First-principles data

Calculations on I (Immm) with r2SCAN+D3 yield a net spin moment of 0.0 μ_B/atom. With PBE+U, we obtain for LiFeF4 (P-42_1m, No. 113) a net spin moment of 0.0 μ_B/atom. Calculations on Eu4CdS5 (I4/m) with PBE yield a net spin moment of 2.7 μ_B/atom. With BEEF-vdW, we obtain for LaCrO4F (Pnma, No. 62) a net spin moment of 0.0 μ_B/atom. With rVV10, we obtain for YPI (P2_1/c, No. 14) a net spin moment of 0.0 μ_B/atom. Calculations on Na3TeO3F3 (R3, No. 146) with r2SCAN+rVV10 yield a net spin moment of 0.0 μ_B/atom. Calculations on SrCaNp2O8 (C2/m, No. 12) with r²SCAN (remark: the magnetic order is undecided) yield a net spin moment of 0.0 μ_B/atom. Calculations on KBi2Br7 (P-1, No. 2) with HSEsol yield a net spin moment of 0.0 μ_B/atom. With PBE, we obtain for Cs3CuO3 (R3) a net spin moment of 0.3 μ_B/atom. With PBE, we obtain for δ-Ni2Al3 a net spin moment of 0.0 μ_B/atom. With r2SCAN+rVV10, we obtain for Cs2CuAuS2 (C2/m, No. 12) a net spin moment of 0.0 μ_B/atom. With r²SCAN, we obtain for CaEu2H6 (P-62m, No. 189) a net spin moment of 1.6 μ_B/atom. Calculations on B2 PdIn with r²SCAN yield a net spin moment of 0.0 μ_B/atom. Calculations on Y3RhAl5 (R-3m, No. 166) with r²SCAN yield a net spin moment of 0.0 μ_B/atom. With HSE06, we obtain for CuMg2AlSe4 (I-42m) a net spin moment of 0.0 μ_B/atom. Calculations on D03 V3Ga with r²SCAN yield a net spin moment of 0.0 μ_B/atom.